compound & symmetry & functional & result & experiment \\
\hline
defect chalcopyrite CdIn₂Te₄ & - & GGA-PBE & net magnetization 0.00 Bohr magnetons per atom & - \\
U₂Ni₃B & No. 194 & r²SCAN & maximum magnetic moment on an individual atom 1.07 μ_B; saturation magnetic polarisation J_s 0.42 T; absolute value of the spin polarization at E_F 14 %; lowest energy among non-FM spin configurations, referenced to FM 7 meV per magnetic atom & - \\
K₂VCoAs₂ & No. 115 & r²SCAN & maximum magnetic moment on an individual atom 1.86 μ_B; saturation magnetic polarisation J_s 0.05 T; absolute value of the spin polarization at E_F 69 %; lowest energy among non-FM spin configurations, referenced to FM -55 meV per magnetic atom & - \\
SrLa₂MnS₅ & No. 140 & r²SCAN & calculated minimum direct band gap 1.77 eV & - \\
Ag2PdBr4 & P21/c & TASK & calculated band gap 1.08 eV & - \\
Fe₂SiO₄ & No. 62 & r2SCAN+U & ρ_calc 4.37 g cm⁻³ & density = 4.392 g/cm³ (fayalite, 298 K, specific gravity) \\
NaAgS & No. 12 & HSE & calculated minimum direct band gap 1.51 eV & - \\
LiBaF₃ & No. 194 & r²SCAN & ΔE_f -3.79 eV atom⁻¹ & - \\
Li₃SF & No. 221 & r²SCAN & ΔE_f -2.09 eV atom⁻¹ & - \\
Y₄Cu₇Be₂Si₇ & No. 1 & GGA-PBE & net magnetization 0.00 Bohr magnetons per atom & - \\
La₂HgO₂S₂ & No. 137 & HSE & ΔE_f -2.42 eV atom⁻¹ & - \\
KVMoF₆ & No. 47 & r2SCAN+rVV10 & ΔE_f -2.87 eV atom⁻¹ & - \\